Computed values

CdS<sub>2</sub>O<sub>7</sub> (P2<sub>1</sub>/c)
functional: DFT-r2SCAN
hole mass (at 3° from the normal to the ab plane): 3.6 m_e
hole mass (along b): 10 m_e
hole mass (at 3° from a): 24 m_e

BaLaCrTiO6 (Pmma)
functional: r2SCAN+U
hole mass (along a): 3.6 m_e
hole mass (along b): 4.6 m_e

C<sub>15</sub>H<sub>18</sub>N<sub>2</sub>O<sub>4</sub> (P-1)
functional: r2SCAN+rVV10
hole mass (at 9° from the normal to the ab plane): 3.4 m_e
hole mass (at 5° from the normal to the bc plane): 7.0 m_e
hole mass (at 10° from b): 7.9 m_e

TlBa<sub>2</sub>(OH)<sub>7</sub> (C2/c)
functional: DFT-r2SCAN
hole mass (at 9° from [101]): 3.3 m_e
hole mass (along b): 8.6 m_e
hole mass (at 3° from [10−1]): 21 m_e

Zn<sub>2</sub>Sc<sub>2</sub>O<sub>5</sub> (R3m)
functional: DFT-r2SCAN
hole mass (in the ab plane): 2.7 m_e
hole mass (along c): 1.5 m_e

C11H8AgN5O3 (P-1)
functional: r2SCAN+rVV10
hole mass (at 2° from b): 18 m_e

C4H7N7O4 (P-1)
functional: r2SCAN+rVV10
hole mass (at 15° from a): 4.3 m_e
hole mass (at 23° from [1−10]): 11 m_e
hole mass (at 4° from the normal to the ab plane): 31 m_e

La<sub>2</sub>WC<sub>3</sub> (Cmce)
functional: DFT-r2SCAN
hole mass (along a): 0.45 m_e
hole mass (along b): 0.79 m_e
hole mass (along c): 0.87 m_e

Cs<sub>2</sub>TeI<sub>2</sub>Cl<sub>4</sub> (I4/mmm)
functional: r2SCAN+rVV10
hole mass (in the ab plane): 1.8 m_e
hole mass (along c): 2.2 m_e

TlP<sub>2</sub>IO<sub>8</sub> (C2/m)
functional: DFT-r2SCAN
hole mass (along [10−1]): 0.96 m_e
hole mass (at 2° from [101]): 2.1 m_e
hole mass (along b): 4.0 m_e

KNbS4 (C2/c)
functional: r2SCAN+rVV10
hole mass (at 11° from c): 1.9 m_e
hole mass (along b): 1.9 m_e
hole mass (at 11° from the normal to the bc plane): 3.0 m_e

BiScIn<sub>2</sub>O<sub>6</sub> (R3)
functional: DFT-r2SCAN
hole mass (in the ab plane): 3.5 m_e
hole mass (along c): 5.8 m_e

BaSr<sub>2</sub>In<sub>6</sub>O<sub>12</sub> (P-6)
functional: DFT-r2SCAN
hole mass (in the ab plane): 5.2 m_e
hole mass (along c): 4.6 m_e

Na<sub>2</sub>CuNiF<sub>7</sub> (Imma)
functional: r2SCAN+U
hole mass (along a): 0.93 m_e
hole mass (along b): 2.7 m_e
hole mass (along c): 4.2 m_e

RbSmS<sub>2</sub> (R-3m)
functional: r2SCAN+rVV10
hole mass (in the ab plane): 0.65 m_e
hole mass (along c): 4.0 m_e

CaGe2O5 (P-1)
functional: DFT-r2SCAN
hole mass (at 4° from the normal to the ab plane): 2.0 m_e
hole mass (at 39° from the normal to the ac plane): 4.2 m_e
hole mass (at 32° from a): 7.6 m_e

K<sub>2</sub>Cd<sub>2</sub>(SO<sub>4</sub>)<sub>3</sub> (P2<sub>1</sub>2<sub>1</sub>2<sub>1</sub>)
functional: DFT-r2SCAN
hole mass (along b): 5.2 m_e

CaVAsO<sub>6</sub> (P-31c)
functional: DFT-r2SCAN
hole mass (in the ab plane): 5.1 m_e
hole mass (along c): 3.2 m_e

KAgBr<sub>4</sub> (C2/c)
functional: r2SCAN+rVV10
hole mass (along b): 1.5 m_e
hole mass (at 4° from the normal to the ab plane): 2.3 m_e
hole mass (at 4° from a): 10 m_e

Ba<sub>2</sub>NiTe<sub>4</sub>O<sub>10</sub>Cl<sub>2</sub> (P-1)
functional: r2SCAN+U
hole mass (at 3° from [11−1]): 14 m_e
hole mass (at 11° from [1−10]): 37 m_e

La(OH)S (P2<sub>1</sub>/m)
functional: DFT-r2SCAN
hole mass (along a): 0.25 m_e
hole mass (along b): 2.5 m_e

FrClO<sub>4</sub> (P4<sub>2</sub>/nmc)
functional: DFT-r2SCAN
hole mass (in the ab plane): 10 m_e
hole mass (along c): 18 m_e

Ca3Al2P4 (Pnnm)
functional: DFT-r2SCAN
hole mass (along c): 0.24 m_e
hole mass (along b): 0.86 m_e
hole mass (along a): 5.5 m_e

MgTeO<sub>3</sub>·6H<sub>2</sub>O (R3)
functional: r2SCAN+rVV10
hole mass (along c): 2.1 m_e

Li<sub>4</sub>PdZrO<sub>6</sub> (C2)
functional: DFT-r2SCAN
hole mass (at 4° from the normal to the ab plane): 2.5 m_e
hole mass (at 4° from a): 4.5 m_e
hole mass (along b): 7.3 m_e

CaYAlO4 (I4mm)
functional: DFT-r2SCAN
hole mass (in the ab plane): 0.81 m_e

Na4CdUO6 (C2/m)
functional: DFT-r2SCAN
hole mass (at 4° from [101]): 2.4 m_e
hole mass (along b): 4.0 m_e
hole mass (at 4° from [10−1]): 14 m_e

Fr<sub>4</sub>OsO<sub>4</sub> (I4/m)
functional: r2SCAN+rVV10
hole mass (in the ab plane): 17 m_e
hole mass (along c): 22 m_e

KHgIBr<sub>2</sub> (P2<sub>1</sub>/m)
functional: r2SCAN+rVV10
hole mass (along [101]): 0.73 m_e
hole mass (along b): 1.7 m_e
hole mass (at 5° from [10−1]): 4.1 m_e

K3TlBe2F8 (P-3m1)
functional: DFT-r2SCAN
hole mass (in the ab plane): 12 m_e

BaSiTeO<sub>6</sub> (P312)
functional: DFT-r2SCAN
hole mass (in the ab plane): 5.0 m_e
hole mass (along c): 5.3 m_e

SrLaFeRuO<sub>6</sub> (Pc)
functional: r2SCAN+U
hole mass (at 2° from the normal to the ab plane): 1.2 m_e
hole mass (at 2° from a): 18 m_e